Calculated properties

PBEsol on HSE06 geometries run on cubic indium oxide, complex of a Zn atom occupying an In lattice site and the In vacancy, charge -1, spin 1/2, on the In site with 6 O at a mean 2.18 Å and the In site with 6 O at a mean 2.19 Å, about C1 symmetry, nucleus: In with 5 O at 2.09 to 2.20 Å, 3.36 Å from the atom with the most spin (remark: the isotropic part lacks core polarization) finished: isotropic ¹¹⁵In hyperfine coupling a = -29.0 MHz, axial ¹¹⁵In hyperfine coupling b (A∥ = a + 2b) = 1.77 MHz